First-principles data

Ge2STe(11-20) slab (space group R3m, no. 160), 6.0 Å thick film / LDA / ionization potential 4.94 eV
vacancy-ordered double perovskite cesium hexachlorohafnate(111) slab, 17.8 Å thick film / HSE06@PBE / ionization potential 7.79 eV
Sb4SeTe5 (space group Cm, no. 8), 2D form, 2 monolayers / PBE+D3(BJ) (remark: doubtful) / ionization potential 4.94 eV
TlGeF3 (space group P2_1/m, no. 11), 2D form, 2 monolayers / LDA / ionization potential 6.12 eV